Simulation summary

Compound; Symmetry; System; Theory; Calculated band gap [eV]
2H-chromium disulfide; P6₃/mmc; -; HLE17; 0.5
BaCaCu₂AsSb; Pmma; superlattice, 1/1 stacking; HSE06 hybrid DFT; 0.3